Calculated properties

Q: What does PBEsol + Boltzmann transport with a constant mean free path give for half-Heusler SnAuMg (after r2SCAN structural relaxation) (remark: the same calculation in r2SCAN missed its lab check)?
A: The ordinary Hall coefficient for ω_cτ ≪ 1 at 295 K (R_H < 0 for electrons) is 2.24 ×10⁻¹⁰ m³/C.

Task: estimate the PBEsol + Boltzmann transport with electron-phonon scattering result for CsCl-type FeTi (remark: the same calculation in r2SCAN missed its lab check on Hall coefficients for a constant mean free path).
Answer: ordinary Hall coefficient for ω_cτ ≪ 1 at 295 K (R_H < 0 for electrons) 10.9 ×10⁻¹⁰ m³/C and Hall mobility limited by electron-phonon scattering at T = 295 K 150 cm²/Vs

Task: estimate the HSE06 + Boltzmann transport with a constant relaxation time result for Ru3YB2 [P6/mmm, hexagonal] (after r2SCAN structural relaxation) (remark: the same calculation in r2SCAN missed its lab check on Hall coefficients for a constant mean free path).
Answer: ordinary R_H at 295 K (H ∥ a, low-field limit, negative if electron-like) 1.46 ×10⁻¹⁰ m³/C, ordinary weak-field Hall coefficient at 295 K with the field along the c axis (negative for electron-like carriers) 2.32 ×10⁻¹⁰ m³/C and low-field ordinary Hall constant at 295 K, averaged over field directions (positive if hole-like) 1.75 ×10⁻¹⁰ m³/C

Q: What does r2SCAN + spin-orbit coupling + Boltzmann transport with a constant mean free path give for PbPdY [P-62m, hexagonal] (after r2SCAN structural relaxation) (remark: the same calculation in r2SCAN missed its lab check; so anisotropic that a polycrystal's value can lie far from the mean)?
A: The ordinary R_H at 295 K (H ∥ a, low-field limit, negative if electron-like) is -1.53 ×10⁻¹⁰ m³/C, the ordinary weak-field Hall coefficient at 295 K with the field along the c axis (negative for electron-like carriers) is 19.9 ×10⁻¹⁰ m³/C and the low-field ordinary Hall constant at 295 K, averaged over field directions (positive if hole-like) is 5.63 ×10⁻¹⁰ m³/C.

Task: estimate the HSE06 + Boltzmann transport with a constant mean free path result for CsCl-type HgLi [Pm-3m, cubic] (after r2SCAN structural relaxation) (remark: the same calculation in r2SCAN missed its lab check).
Answer: ordinary Hall coefficient for ω_cτ ≪ 1 at 295 K (R_H < 0 for electrons) -0.569 ×10⁻¹⁰ m³/C

Task: estimate the HSE06 + Boltzmann transport with a constant relaxation time result for LaIr2Ge2 [P4/nmm] (r2SCAN structure) (remark: the same calculation in r2SCAN missed its lab check on Hall coefficients for a constant mean free path; a component's sign depends on the scattering that is assumed; so anisotropic that a polycrystal's value can lie far from the mean).
Answer: ordinary R_H at 295 K (H ∥ a, low-field limit, negative if electron-like) 5.93 ×10⁻¹⁰ m³/C, ordinary weak-field Hall coefficient at 295 K with the field along the c axis (negative for electron-like carriers) -0.204 ×10⁻¹⁰ m³/C and low-field ordinary Hall constant at 295 K, averaged over field directions (positive if hole-like) 3.89 ×10⁻¹⁰ m³/C

Task: estimate the HSE06 + Boltzmann transport with a constant relaxation time result for Ta3S2 [Aem2, orthorhombic] (r²SCAN geometry, c < a < b setting) (remark: the same calculation in r2SCAN missed its lab check on Hall coefficients for a constant mean free path; its Fermi surface is small, so slight doping could change this greatly; it may really have a gap in this method; so anisotropic that a polycrystal's value can lie far from the mean).
Answer: ordinary R_H at 295 K (H ∥ a, low-field limit, negative if electron-like) 390 ×10⁻¹⁰ m³/C, low-field ordinary Hall constant at 295 K for a field applied along the b direction (positive if hole-like) 95.2 ×10⁻¹⁰ m³/C, ordinary weak-field Hall coefficient at 295 K with the field along the c axis (negative for electron-like carriers) -276 ×10⁻¹⁰ m³/C and low-field ordinary Hall constant at 295 K, averaged over field directions (positive if hole-like) 69.8 ×10⁻¹⁰ m³/C

Q: What does PBEsol + Boltzmann transport with a constant relaxation time give for Y2CH2 [P-3m1, trigonal] (after r2SCAN structural relaxation) (remark: the same calculation in r2SCAN missed its lab check on Hall coefficients for a constant mean free path; the mean Hall coefficient's sign depends on the scattering that is assumed)?
A: The ordinary R_H at 295 K (H ∥ a, low-field limit, negative if electron-like) is 16.0 ×10⁻¹⁰ m³/C, the ordinary weak-field Hall coefficient at 295 K with the field along the c axis (negative for electron-like carriers) is 24.8 ×10⁻¹⁰ m³/C and the low-field ordinary Hall constant at 295 K, averaged over field directions (positive if hole-like) is 18.9 ×10⁻¹⁰ m³/C.